First-principles data

BN in F-43m, cubic, interstitial chromium atom, in the lowest-energy configuration along its migration path
functional: DFT-PBEsol
remark: not checked against measurements
lowest principal elastic dipole moment at charge +2 and EF = Ev (positive sign: defect expands the lattice): 22.4 eV
second-largest principal value of the elastic dipole tensor Pij at q = +2 with the Fermi level at the valence band edge (positive sign for expansion): 34.7 eV
elastic dipole tensor, max. principal value (q = +2, EF at VBM, > 0 for expansion): 63.9 eV

amorphous In-Zn oxide (In:Zn = 1:1), O atom (bonded to 3 In and 1 Zn; 2.71 Å from the defect) at an O vacancy holding two H (charge +2; as one H on metal and a hydroxyl; the missing O was bonded to 2 In and 2 Zn; nearest metals Zn at 1.9 Å, In at 2.1 Å, Zn at 2.6 Å, In at 3.0 Å and In at 3.6 Å)
functional: HSE06 on r²SCAN geometries
remark: such values missed their lab check; a learned potential made the glass
NQCC C_Q for ¹⁷O: -1.28 MHz

a-InGaO (In:Ga = 1:5), O atom (neighbours Ga at 1.93 Å (which has 4 O), Ga at 2.17 Å (6 O), In at 2.21 Å (6 O), In at 2.22 Å (5 O)), defect-free, melt-quenched sample 2, broadened by 1 eV, energy scale aligned to the experimental peak of ZnO
functional: r²SCAN with a full core hole
remark: not checked against measurements; a learned potential made the glass
O K-edge absorption cross section at the 1st of 2 peaks: 1.17 Mb
σ_abs at O K-edge peak 2 of 2: 0.86 Mb

α-Al2O3 in R-3c, La on Al's site next to La on Al's site, in its lowest form at each charge
functional: hybrid DFT (HSE06)
remark: the supercell may bias an open shell's anisotropy; a charge isn't stable at this strain; not checked against measurements
change in defect formation energy at +1.5% volumetric strain under hydrostatic deformation, charge state -1, Fermi level at the VBM: -924 meV
formation energy at +2% (001) biaxial strain relative to the unstrained crystal, charge state -1, Fermi level at the valence band maximum: -2540 meV

bare WC(0001), ending in W, ordered monolayer of the thiol C6H6S (R-SH → RS* + ½ H2, R = phenyl), grafting density 3.42 molecules/nm², 1 per simulation cell
functional: rev-vdW-DF2
remark: this kind of calculation missed its lab check; such changes were mostly too negative; a ring has leant over, and binds through its carbons
overlayer-induced change in work function ΔW: -1.93 eV

GaAs, potassium diffusing interstitially, path: the lowest for long-range travel, charge +1
functional: DFT (r2SCAN)
remark: this method missed its lab check
ΔVm (> 0 if the migration barrier rises under compression): 3.1 Å3
minimum ∂Em/∂ε_biax over orientations, (001) plane, tensile strain positive: -53 meV/%
dE_m/dε for in-plane biaxial strain, (001) plane (ε > 0 in tension, max. over orientations): 6 meV/%
min. dE_m/dε over orientations (uniaxial stress ∥ [110], tensile ε > 0): -101 meV/%
maximum strain derivative of the migration barrier over orientations, uniaxial stress along [110] (tensile strain positive): 53 meV/%

the gas-phase oxidative addition MoCl4 + H2S → MoH(SH)Cl4
functional: ωB97X-D3(BJ)
entropy of activation at 298 K and 1 bar (singlet pathway, from separated reactants): -161.2 J/(mol K)
ZPVE term in the enthalpy barrier for the singlet channel with respect to infinitely separated reactants: 6.7 kJ mol⁻¹

a Ga vacancy near the interface of SiO2 on the polar faces of Al0.25Ga0.75N, 3.9 Å into the Al0.25Ga0.75N from interface 2, the N face, (000-1), of Al0.25Ga0.75N against SiO2, at a site bonded to 4 N
functional: HISS
remark: one site in one model; shallow levels aren't counted; the defect moves or rebonds away from this site; includes a wider rearrangement of the stack
energetically favoured charge state with EF at the top of the Al0.25Ga0.75N valence band: 4 e
thermodynamically stable charge state at EF = E_CBM in Al0.25Ga0.75N: -3 e

gas-phase reaction CH2CCHCHCHCCH → CHCCHCHCHCCH + H
functional: a collision-limit estimate on PBE0-D3(BJ) with Lindemann falloff
remark: not checked against measurements
log10 of the upper-bound first-order rate constant (s⁻¹) at 300 °C under 100 Pa of N2: -13.5

fluorinated m-HfO2(-111) slab with 18.3 F atoms per nm² of surface, C atom (bonded to 3 H and N; 5.7 Å above the adsorbate-free surface's top heavy atom; one of 5 alike) of intact adsorbed HfCp(NMe2)3, coverage = 0.76/nm2
functional: r²SCAN ΔSCF on r²SCAN+rVV10 geometries
remark: its lab check passed, but had no case like this; the surface is metastable, as it has a lower form; a bond of the surface opens
C 1s core ionization energy (relative to the vacuum level of the surface with no adsorbate, calibrated using one experimental peak): 292.30 eV

single Fe atom adsorbed at the B step edge (triangular microfacet) of Zn(0001)
functional: r²SCAN+rVV10
remark: this method missed its lab check on metal adatoms; a lower site may have been missed; the adatom is metastable, as it's lower once it enters or rearranges the surface
adsorption energy of the adatom attached to the step from the lower terrace, free-atom reference (negative = bound): -3.460 eV

reaction AlH3(N(CH3)3)* → AlH3* + N(CH3)3* on Al-terminated RuAl(100) precovered with 2.5 (EtCp) per nm², simulation cell of 1.61 nm² in the surface plane
functional: r²SCAN+rVV10//rev-vdW-DF2
remark: the same calculation in rev-vdW-DF2 missed its lab check on clean surfaces' barriers; the barrier may be too high, as the path starts above the reactants' lowest state; the layer rearranges into a higher form than its reference, and a lower one may exist; the search may have missed a lower arrangement of the layer; any barrier to entering the layer is left out; only an estimate, as no saddle converged
Ea,app (from the gas-phase reactant): -1.18 eV